Simulation summary

Calculations on an N atom (in C4H12NSi; bonded to H, C and Si; accepting an H bond from O, donating an H bond to O) of the adsorbed product of the step O-H* + SiH2(NHtBu)2 → O-SiH2(NHtBu)* + tBuNH2 on SiO2(101) (α-cristobalite, single SiOH: 4.9 nm⁻²) (adsorption density 0.61 nm⁻²) with PBEsol ΔSCF on r2SCAN+rVV10 geometries (remark: not checked against measurements; the product may have lower forms) yield a core-level N 1s binding-energy shift (relative to N bonded to H, C and Si in gaseous SiH2(NHtBu)2) of 0.49 eV.